First-principles data

rhombohedral Gd6WO12 (R-3) by HSE06 => calculated band gap 4.4 eV